DFT results

| formula | case | theory | shortest Ge-Ru distance from the solute [Å] | Bader charge of the Ge solute [e] | Voronoi volume of the Ge solute [Å³] |
|---|---|---|---|---|---|
| Ge at the (10-12)[1-210] symmetric tilt grain boundary of hcp Ru | most favorable segregation site, 1 solute per 0.69 nm² | r²SCAN | 2.54 | 0.21 | 13.0 |